Simulation summary

Calculations on orthorhombic V-Rh-Ni compound V5Rh6Ni (Immm) (-3% uniaxial strain along [100]) with r2SCAN yield a longest Ni–neighbour distance in the first coordination sphere of 2.701 Å and an average lateral strain of 1.230 %.
Calculations on triclinic cobalt nickel vanadium selenide (CoNiV4Se8) (P-1) (at 10 GPa) with r2SCAN yield a longest Ni–neighbour distance in the first coordination sphere of 2.439 Å and a volume change of -8.341 %.
Calculations on PtGe3Ni2Si3 (Amm2) with r2SCAN yield a longest Ni–neighbour distance in the first coordination sphere of 2.780 Å.
With PBEsol, we obtain for monoclinic Fe-Co-Pt-Ni compound FeCo2Pt4Ni (P2/m) (-0.5% biaxial strain in the (100) plane) a longest Ni–neighbour distance in the first coordination sphere of 2.659 Å and a relative change in the (100) interplanar spacing of 0.488 %.
Calculations on orthorhombic zirconium nickel germanide (ZrNiGe) (Pnma) (+1% uniaxial strain along [100]) with r2SCAN yield a longest Ni–neighbour distance in the first coordination sphere of 3.141 Å and an average lateral strain of -0.248 %.
Calculations on orthorhombic V-Ni compound VNi5 (Cmmm) with r2SCAN yield a longest Ni–neighbour distance in the first coordination sphere of 2.516 Å.
Calculations on Li7Mg5Ni4Ag2 (Cm) (-0.5% biaxial strain in the (001) plane) with r2SCAN yield a longest Ni–neighbour distance in the first coordination sphere of 3.304 Å and a relative change in the (001) interplanar spacing of 0.323 %.
Calculations on monoclinic Cu4NiS7Si2 (C2) (at 3 GPa) with r2SCAN yield a longest Ni–neighbour distance in the first coordination sphere of 2.252 Å and a volume change of -3.167 %.
Calculations on orthorhombic La-Ni compound La2Ni3 (Cmce) (+1% uniaxial strain along [001]) with r2SCAN yield a longest Ni–neighbour distance in the first coordination sphere of 2.506 Å and an average lateral strain of -0.427 %.
With r2SCAN, we obtain for monoclinic Ru-Ni-Al compound Ru3Ni2Al5 (P2/m) (-0.75% biaxial strain in the (001) plane) a longest Ni–neighbour distance in the first coordination sphere of 3.000 Å and a relative change in the (001) interplanar spacing of 0.553 %.
With r2SCAN, we obtain for monoclinic nickel tungsten selenide (NiWSe4) (P2/c) (-1.5% uniaxial strain along [100]) a longest Ni–neighbour distance in the first coordination sphere of 2.456 Å and an average lateral strain of 0.636 %.
Calculations on alpha-nickel molybdate (C2/m) (+2.4% biaxial strain in the (001) plane) with HSE06 yield a longest Ni–neighbour distance in the first coordination sphere of 2.146 Å and a relative change in the (001) interplanar spacing of -1.934 %.
With r2SCAN, we obtain for monoclinic nickel palladium boride (NiPd7B4) (Cm) (-2.4% uniaxial strain along [001]) a longest Ni–neighbour distance in the first coordination sphere of 1.982 Å and an average lateral strain of 0.856 %.
With PBEsol, we obtain for orthorhombic Fe-Pt-Ni compound Fe5Pt4Ni (Pmmm) a longest Ni–neighbour distance in the first coordination sphere of 2.663 Å.
Calculations on orthorhombic Fe-Co-Pt-Ni compound Fe4Co2PtNi3 (Amm2) (at 12 GPa) with r2SCAN yield a longest Ni–neighbour distance in the first coordination sphere of 2.570 Å and a volume change of -5.461 %.
With r2SCAN, we obtain for monoclinic nickel platinum telluride (NiPtTe10) (C2/m) (-2% biaxial strain in the (001) plane) a longest Ni–neighbour distance in the first coordination sphere of 2.618 Å and a relative change in the (001) interplanar spacing of 1.281 %.